Calculated properties

4H-SiC, Co substituting for C, 4H polytype, quasi-cubic (k) C site, charge +1, Co relaxed off the site, like an interstitial beside a vacancy, no free-carrier scattering, 1e20 defects/cm³ / r2SCAN + T-matrix and Boltzmann transport (remark: this method missed its lab check on dopants that give free carriers) / mean inverse phonon lifetime at 2 THz from the defect mass difference alone: 0.22 ns⁻¹ / mean inverse phonon lifetime at 3 THz from the defect mass difference alone: 1.3 ns⁻¹ / mean inverse phonon lifetime at 4 THz from the defect mass difference alone: 5.6 ns⁻¹ / mean inverse phonon lifetime at 6 THz from the defect mass difference alone: 77 ns⁻¹ / mean inverse phonon lifetime at 8 THz from the defect mass difference alone: 130 ns⁻¹ / mean inverse phonon lifetime at 12 THz from the defect mass difference alone: 53 ns⁻¹
GaN, Si substituting for N, charge -1, no free-carrier scattering, 1e20 defects/cm³ / PBEsol (partly with r2SCAN force constants) + T-matrix and Boltzmann transport (remark: the same calculation in r2SCAN missed its lab check on dopants that give free carriers; the change in the bonds probably reaches beyond the atoms calculated) / mean inverse phonon lifetime at 1 THz from the defect mass difference alone: 0.0019 ns⁻¹ / mean inverse phonon lifetime at 1.5 THz from the defect mass difference alone: 0.0098 ns⁻¹ / mean inverse phonon lifetime at 2 THz from the defect mass difference alone: 0.031 ns⁻¹ / mean inverse phonon lifetime at 3 THz from the defect mass difference alone: 0.17 ns⁻¹ / mean inverse phonon lifetime at 4 THz from the defect mass difference alone: 0.78 ns⁻¹ / mean inverse phonon lifetime at 6 THz from the defect mass difference alone: 0.77 ns⁻¹
AlAs, La substituting for Al, neutral, 1e20 defects/cm³ / r2SCAN + T-matrix and Boltzmann transport (remark: this method missed its lab check) / mean inverse phonon lifetime at 0.5 THz from the defect mass difference alone: 0.037 ns⁻¹ / mean inverse phonon lifetime at 1 THz from the defect mass difference alone: 0.85 ns⁻¹ / mean inverse phonon lifetime at 1.5 THz from the defect mass difference alone: 9.0 ns⁻¹ / mean inverse phonon lifetime at 2 THz from the defect mass difference alone: 96 ns⁻¹ / mean inverse phonon lifetime at 3 THz from the defect mass difference alone: 47 ns⁻¹ / mean inverse phonon lifetime at 4 THz from the defect mass difference alone: 35 ns⁻¹
corundum (Al2O3), Se substituting for O, neutral, 1e20 defects/cm³ / HSE06 (partly with r2SCAN force constants) + T-matrix and Boltzmann transport (remark: the same calculation in r2SCAN missed its lab check) / mean inverse phonon lifetime at 2 THz from the defect mass difference alone: 0.47 ns⁻¹ / mean inverse phonon lifetime at 3 THz from the defect mass difference alone: 3.3 ns⁻¹ / mean inverse phonon lifetime at 4 THz from the defect mass difference alone: 19 ns⁻¹ / mean inverse phonon lifetime at 6 THz from the defect mass difference alone: 140 ns⁻¹ / mean inverse phonon lifetime at 8 THz from the defect mass difference alone: 68 ns⁻¹ / mean inverse phonon lifetime at 12 THz from the defect mass difference alone: 30 ns⁻¹
C (Fd-3m), V on C's site, charge +1, V relaxed off the site, no free-carrier scattering, 1e20 defects/cm³ / r2SCAN + T-matrix and Boltzmann transport (remark: this method missed its lab check on dopants that give free carriers) / mean inverse phonon lifetime at 4 THz from the defect mass difference alone: 0.55 ns⁻¹ / mean inverse phonon lifetime at 6 THz from the defect mass difference alone: 3.9 ns⁻¹ / mean inverse phonon lifetime at 8 THz from the defect mass difference alone: 22 ns⁻¹ / mean inverse phonon lifetime at 12 THz from the defect mass difference alone: 350 ns⁻¹ / mean inverse phonon lifetime at 16 THz from the defect mass difference alone: 99 ns⁻¹ / mean inverse phonon lifetime at 24 THz from the defect mass difference alone: 73 ns⁻¹
β-Si3N4, As substituting for Si, charge +1, no free-carrier scattering, 1e20 defects/cm³ / HSE06 (partly with r2SCAN force constants) + T-matrix and Boltzmann transport (remark: the same calculation in r2SCAN missed its lab check on dopants that give free carriers; this method makes the pure crystal's conductivity far too high) / mean inverse phonon lifetime at 2 THz from the defect mass difference alone: 0.41 ns⁻¹ / mean inverse phonon lifetime at 3 THz from the defect mass difference alone: 3.3 ns⁻¹ / mean inverse phonon lifetime at 4 THz from the defect mass difference alone: 10 ns⁻¹ / mean inverse phonon lifetime at 6 THz from the defect mass difference alone: 94 ns⁻¹ / mean inverse phonon lifetime at 8 THz from the defect mass difference alone: 78 ns⁻¹ / mean inverse phonon lifetime at 12 THz from the defect mass difference alone: 52 ns⁻¹
β-Ga2O3, Nb substituting for Ga, octahedral Ga site, charge +2, no free-carrier scattering, 1e20 defects/cm³ / HSE06 (partly with r2SCAN force constants) + T-matrix and Boltzmann transport (remark: the same calculation in r2SCAN missed its lab check on dopants that give free carriers) / mean inverse phonon lifetime at 1.5 THz from the defect mass difference alone: 0.052 ns⁻¹ / mean inverse phonon lifetime at 2 THz from the defect mass difference alone: 0.21 ns⁻¹ / mean inverse phonon lifetime at 3 THz from the defect mass difference alone: 1.6 ns⁻¹ / mean inverse phonon lifetime at 4 THz from the defect mass difference alone: 9.7 ns⁻¹ / mean inverse phonon lifetime at 6 THz from the defect mass difference alone: 6.3 ns⁻¹
c-BN, In substituting for B, neutral, 1e20 defects/cm³ / PBEsol (partly with r2SCAN force constants) + T-matrix and Boltzmann transport (remark: the same calculation in r2SCAN missed its lab check; from a small supercell, whose images affect the defect strongly) / mean inverse phonon lifetime at 3 THz from the defect mass difference alone: 2.5 ns⁻¹ / mean inverse phonon lifetime at 4 THz from the defect mass difference alone: 13 ns⁻¹ / mean inverse phonon lifetime at 6 THz from the defect mass difference alone: 520 ns⁻¹ / mean inverse phonon lifetime at 8 THz from the defect mass difference alone: 270 ns⁻¹ / mean inverse phonon lifetime at 12 THz from the defect mass difference alone: 66 ns⁻¹ / mean inverse phonon lifetime at 16 THz from the defect mass difference alone: 61 ns⁻¹
cubic AlP, Ge substituting for Al, charge +1, no free-carrier scattering, 1e20 defects/cm³ / PBEsol (partly with r2SCAN force constants) + T-matrix and Boltzmann transport (remark: the same calculation in r2SCAN missed its lab check on dopants that give free carriers) / mean inverse phonon lifetime at 1 THz from the defect mass difference alone: 0.14 ns⁻¹ / mean inverse phonon lifetime at 1.5 THz from the defect mass difference alone: 0.95 ns⁻¹ / mean inverse phonon lifetime at 2 THz from the defect mass difference alone: 5.1 ns⁻¹ / mean inverse phonon lifetime at 3 THz from the defect mass difference alone: 88 ns⁻¹ / mean inverse phonon lifetime at 4 THz from the defect mass difference alone: 44 ns⁻¹ / mean inverse phonon lifetime at 6 THz from the defect mass difference alone: 28 ns⁻¹
InP, Cd substituting for In, charge -1, no free-carrier scattering, 1e20 defects/cm³ / r2SCAN + T-matrix and Boltzmann transport (remark: this method missed its lab check on dopants that give free carriers) / mean inverse phonon lifetime at 0.5 THz from the defect mass difference alone: 2.3e-05 ns⁻¹ / mean inverse phonon lifetime at 1 THz from the defect mass difference alone: 0.00054 ns⁻¹ / mean inverse phonon lifetime at 1.5 THz from the defect mass difference alone: 0.0064 ns⁻¹ / mean inverse phonon lifetime at 2 THz from the defect mass difference alone: 0.051 ns⁻¹ / mean inverse phonon lifetime at 3 THz from the defect mass difference alone: 0.062 ns⁻¹
cubic BAs (F-43m), Cr substituting for B, neutral, 3 unpaired electrons, 1e20 defects/cm³ / r2SCAN + T-matrix and Boltzmann transport (remark: this method missed its lab check; leaves out scattering by the defect's spin or reorientation; rough, as an atom is too loosely held to be harmonic) / mean inverse phonon lifetime at 1.5 THz from the defect mass difference alone: 0.074 ns⁻¹ / mean inverse phonon lifetime at 2 THz from the defect mass difference alone: 0.26 ns⁻¹ / mean inverse phonon lifetime at 3 THz from the defect mass difference alone: 1.9 ns⁻¹ / mean inverse phonon lifetime at 4 THz from the defect mass difference alone: 13 ns⁻¹ / mean inverse phonon lifetime at 6 THz from the defect mass difference alone: 14 ns⁻¹ / mean inverse phonon lifetime at 8 THz from the defect mass difference alone: 5.9 ns⁻¹
bixbyite In2O3 (Ia-3), La on In's site, C2-symmetric In site, neutral, 1e20 defects/cm³ / HSE06 (partly with r2SCAN force constants) + T-matrix and Boltzmann transport (remark: the same calculation in r2SCAN missed its lab check) / mean inverse phonon lifetime at 0.5 THz from the defect mass difference alone: 0.00065 ns⁻¹ / mean inverse phonon lifetime at 1 THz from the defect mass difference alone: 0.011 ns⁻¹ / mean inverse phonon lifetime at 1.5 THz from the defect mass difference alone: 0.062 ns⁻¹ / mean inverse phonon lifetime at 2 THz from the defect mass difference alone: 0.24 ns⁻¹ / mean inverse phonon lifetime at 3 THz from the defect mass difference alone: 2.1 ns⁻¹ / mean inverse phonon lifetime at 4 THz from the defect mass difference alone: 4.9 ns⁻¹
GaInZnO4 (R3m), W substituting for Zn, ordered model, charge +4, no free-carrier scattering, 1e20 defects/cm³ / r2SCAN + T-matrix and Boltzmann transport (remark: this method missed its lab check on dopants that give free carriers; the real, disordered material conducts heat much less well) / mean inverse phonon lifetime at 0.5 THz from the defect mass difference alone: 0.018 ns⁻¹ / mean inverse phonon lifetime at 1 THz from the defect mass difference alone: 0.38 ns⁻¹ / mean inverse phonon lifetime at 1.5 THz from the defect mass difference alone: 3.4 ns⁻¹ / mean inverse phonon lifetime at 2 THz from the defect mass difference alone: 42 ns⁻¹ / mean inverse phonon lifetime at 3 THz from the defect mass difference alone: 44 ns⁻¹ / mean inverse phonon lifetime at 4 THz from the defect mass difference alone: 44 ns⁻¹
ZnO, P substituting for O, charge -1, no free-carrier scattering, 1e20 defects/cm³ / PBEsol (partly with r2SCAN force constants) + T-matrix and Boltzmann transport (remark: the same calculation in r2SCAN missed its lab check on dopants that give free carriers; the change in the bonds probably reaches beyond the atoms calculated) / mean inverse phonon lifetime at 1.5 THz from the defect mass difference alone: 0.047 ns⁻¹ / mean inverse phonon lifetime at 2 THz from the defect mass difference alone: 0.16 ns⁻¹ / mean inverse phonon lifetime at 3 THz from the defect mass difference alone: 1.1 ns⁻¹ / mean inverse phonon lifetime at 4 THz from the defect mass difference alone: 0.77 ns⁻¹
MgO, Ni substituting for Mg, neutral, 2 unpaired electrons, 1e20 defects/cm³ / r2SCAN + T-matrix and Boltzmann transport (remark: this method missed its lab check; leaves out scattering by the defect's spin or reorientation) / mean inverse phonon lifetime at 2 THz from the defect mass difference alone: 0.21 ns⁻¹ / mean inverse phonon lifetime at 3 THz from the defect mass difference alone: 1.5 ns⁻¹ / mean inverse phonon lifetime at 4 THz from the defect mass difference alone: 7.8 ns⁻¹ / mean inverse phonon lifetime at 6 THz from the defect mass difference alone: 150 ns⁻¹ / mean inverse phonon lifetime at 8 THz from the defect mass difference alone: 41 ns⁻¹ / mean inverse phonon lifetime at 12 THz from the defect mass difference alone: 18 ns⁻¹
Si, Ir at a substitutional site, charge +1, no free-carrier scattering, 1e20 defects/cm³ / HSE06 (partly with r2SCAN force constants) + T-matrix and Boltzmann transport (remark: the same calculation in r2SCAN missed its lab check on dopants that give free carriers; from a small supercell, whose images affect the defect strongly) / mean inverse phonon lifetime at 1 THz from the defect mass difference alone: 1.2 ns⁻¹ / mean inverse phonon lifetime at 1.5 THz from the defect mass difference alone: 11 ns⁻¹ / mean inverse phonon lifetime at 2 THz from the defect mass difference alone: 120 ns⁻¹ / mean inverse phonon lifetime at 3 THz from the defect mass difference alone: 160 ns⁻¹ / mean inverse phonon lifetime at 4 THz from the defect mass difference alone: 76 ns⁻¹ / mean inverse phonon lifetime at 6 THz from the defect mass difference alone: 73 ns⁻¹
AlSb (F-43m), P on Sb's site, neutral, 1e20 defects/cm³ / HSE06 (partly with r2SCAN force constants) + T-matrix and Boltzmann transport (remark: the same calculation in r2SCAN missed its lab check) / mean inverse phonon lifetime at 0.5 THz from the defect mass difference alone: 0.033 ns⁻¹ / mean inverse phonon lifetime at 1 THz from the defect mass difference alone: 0.54 ns⁻¹ / mean inverse phonon lifetime at 1.5 THz from the defect mass difference alone: 3.2 ns⁻¹ / mean inverse phonon lifetime at 2 THz from the defect mass difference alone: 14 ns⁻¹ / mean inverse phonon lifetime at 3 THz from the defect mass difference alone: 69 ns⁻¹
AlN, Er substituting for Al, neutral, 1e20 defects/cm³ / r2SCAN + T-matrix and Boltzmann transport (remark: this method missed its lab check) / mean inverse phonon lifetime at 2 THz from the defect mass difference alone: 5.3 ns⁻¹ / mean inverse phonon lifetime at 3 THz from the defect mass difference alone: 76 ns⁻¹ / mean inverse phonon lifetime at 4 THz from the defect mass difference alone: 540 ns⁻¹ / mean inverse phonon lifetime at 6 THz from the defect mass difference alone: 97 ns⁻¹ / mean inverse phonon lifetime at 8 THz from the defect mass difference alone: 57 ns⁻¹ / mean inverse phonon lifetime at 12 THz from the defect mass difference alone: 75 ns⁻¹
zinc-blende Ge0.5Si0.5, vanadium substituting for Ge, ordered model, charge -1, 2 unpaired electrons, no free-carrier scattering, 1e20 defects/cm³ / r2SCAN + T-matrix and Boltzmann transport (remark: this method missed its lab check on dopants that give free carriers; leaves out scattering by the defect's spin or reorientation; the real, disordered material conducts heat much less well) / mean inverse phonon lifetime at 0.5 THz from the defect mass difference alone: 0.00086 ns⁻¹ / mean inverse phonon lifetime at 1 THz from the defect mass difference alone: 0.014 ns⁻¹ / mean inverse phonon lifetime at 1.5 THz from the defect mass difference alone: 0.081 ns⁻¹ / mean inverse phonon lifetime at 2 THz from the defect mass difference alone: 0.32 ns⁻¹ / mean inverse phonon lifetime at 3 THz from the defect mass difference alone: 4.0 ns⁻¹ / mean inverse phonon lifetime at 4 THz from the defect mass difference alone: 11 ns⁻¹
rutile SnO2 (P4_2/mnm), Na substituting for Sn, charge -3, no free-carrier scattering, 1e20 defects/cm³ / HSE06 (partly with r2SCAN force constants) + T-matrix and Boltzmann transport (remark: the same calculation in r2SCAN missed its lab check on dopants that give free carriers; the change in the bonds probably reaches beyond the atoms calculated) / mean inverse phonon lifetime at 1.5 THz from the defect mass difference alone: 0.45 ns⁻¹ / mean inverse phonon lifetime at 2 THz from the defect mass difference alone: 1.4 ns⁻¹ / mean inverse phonon lifetime at 3 THz from the defect mass difference alone: 7.8 ns⁻¹ / mean inverse phonon lifetime at 4 THz from the defect mass difference alone: 27 ns⁻¹ / mean inverse phonon lifetime at 6 THz from the defect mass difference alone: 60 ns⁻¹ / mean inverse phonon lifetime at 8 THz from the defect mass difference alone: 33 ns⁻¹
diamond-cubic Ge (Fd-3m), Zn on Ge's site, charge -2, no free-carrier scattering, 1e20 defects/cm³ / r2SCAN + T-matrix and Boltzmann transport (remark: this method missed its lab check on dopants that give free carriers) / mean inverse phonon lifetime at 0.5 THz from the defect mass difference alone: 0.00011 ns⁻¹ / mean inverse phonon lifetime at 1 THz from the defect mass difference alone: 0.0019 ns⁻¹ / mean inverse phonon lifetime at 1.5 THz from the defect mass difference alone: 0.013 ns⁻¹ / mean inverse phonon lifetime at 2 THz from the defect mass difference alone: 0.11 ns⁻¹ / mean inverse phonon lifetime at 3 THz from the defect mass difference alone: 0.36 ns⁻¹ / mean inverse phonon lifetime at 4 THz from the defect mass difference alone: 0.18 ns⁻¹
GaP, B substituting for P, charge -2, no free-carrier scattering, 1e20 defects/cm³ / r2SCAN + T-matrix and Boltzmann transport (remark: this method missed its lab check on dopants that give free carriers) / mean inverse phonon lifetime at 0.5 THz from the defect mass difference alone: 0.00075 ns⁻¹ / mean inverse phonon lifetime at 1 THz from the defect mass difference alone: 0.013 ns⁻¹ / mean inverse phonon lifetime at 1.5 THz from the defect mass difference alone: 0.069 ns⁻¹ / mean inverse phonon lifetime at 2 THz from the defect mass difference alone: 0.26 ns⁻¹ / mean inverse phonon lifetime at 3 THz from the defect mass difference alone: 2.4 ns⁻¹
zinc-blende BP, Ti substituting for B, charge +1, Ti relaxed off the site, no free-carrier scattering, 1e20 defects/cm³ / PBEsol (partly with r2SCAN force constants) + T-matrix and Boltzmann transport (remark: the same calculation in r2SCAN missed its lab check on dopants that give free carriers; from a small supercell, whose images affect the defect strongly) / mean inverse phonon lifetime at 1.5 THz from the defect mass difference alone: 0.058 ns⁻¹ / mean inverse phonon lifetime at 2 THz from the defect mass difference alone: 0.20 ns⁻¹ / mean inverse phonon lifetime at 3 THz from the defect mass difference alone: 1.3 ns⁻¹ / mean inverse phonon lifetime at 4 THz from the defect mass difference alone: 6.2 ns⁻¹ / mean inverse phonon lifetime at 6 THz from the defect mass difference alone: 110 ns⁻¹ / mean inverse phonon lifetime at 8 THz from the defect mass difference alone: 66 ns⁻¹
GaAs, Mo substituting for Ga, charge -1, no free-carrier scattering, 1e20 defects/cm³ / PBEsol (partly with r2SCAN force constants) + T-matrix and Boltzmann transport (remark: the same calculation in r2SCAN missed its lab check on dopants that give free carriers; the change in the bonds probably reaches beyond the atoms calculated; from a small supercell, whose images affect the defect strongly; sensitive to a small gap between the defect's levels) / mean inverse phonon lifetime at 0.5 THz from the defect mass difference alone: 0.0020 ns⁻¹ / mean inverse phonon lifetime at 1 THz from the defect mass difference alone: 0.045 ns⁻¹ / mean inverse phonon lifetime at 1.5 THz from the defect mass difference alone: 0.56 ns⁻¹ / mean inverse phonon lifetime at 2 THz from the defect mass difference alone: 4.7 ns⁻¹ / mean inverse phonon lifetime at 3 THz from the defect mass difference alone: 4.1 ns⁻¹ / mean inverse phonon lifetime at 4 THz from the defect mass difference alone: 1.0 ns⁻¹